First-principles data

Crystal; Case; Theory; Strain energy [meV per atom]; Mean in-plane stress σ∥ (positive = tensile) [GPa]
c-boron nitride; +2% biaxial strain in the (110) plane; PET-OMat-S (machine-learned potential); 13.81; 18.00